First-principles data

compound	system	functional	remark	result
Cl/Si(110)	reaction SiH2(g) + Cl* → SiH2Cl* (insertion in a surface bond) at a surface Si atom, 1.25 nm² cell	transition-state theory on r2SCAN+rVV10	not checked against measurements; includes the strain of a crowded layer	log10 of the surface reaction rate constant in s⁻¹, starting from the adsorbed state, at 400 °C 8.1; log10 of the surface reaction rate constant in s⁻¹, starting from the adsorbed state, at 600 °C 8.8; log10 of the surface reaction rate constant in s⁻¹, starting from the adsorbed state, at 800 °C 9.3; log10 of the surface reaction rate constant in s⁻¹, starting from the adsorbed state, at 1000 °C 9.6
α-cristobalite SiO₂(101) with 4.9 Q3 silanols (single Si-OH) per nm²	reaction O-H* + SiMe3(OMe) → O-SiMe2(OMe)* + CH4 (first ligand exchange), 1.63 nm² cell	transition-state theory on rev-vdW-DF2//r2SCAN+rVV10	r2SCAN+rVV10 missed its lab check on barriers	log10 of the surface reaction rate constant in s⁻¹, starting from the adsorbed state, at 100 °C -12.6; log10 of the surface reaction rate constant in s⁻¹, starting from the adsorbed state, at 200 °C -7.4; log10 of the surface reaction rate constant in s⁻¹, starting from the adsorbed state, at 300 °C -4.1; log10 of the surface reaction rate constant in s⁻¹, starting from the adsorbed state, at 400 °C -1.7
hydrogen-covered Si(001) with a (2×1) reconstruction	reaction GeCl2(g) + H* → GeHCl2* (insertion in a surface bond) at a surface Ge atom next to Ge, 2.36 nm² cell	transition-state theory on rev-vdW-DF2//r2SCAN+rVV10	not checked against measurements	base-10 logarithm of the forward reaction rate constant (s⁻¹) from the adsorbed complex at 800 °C 7.2; base-10 logarithm of the forward reaction rate constant (s⁻¹) from the adsorbed complex at 1000 °C 8.1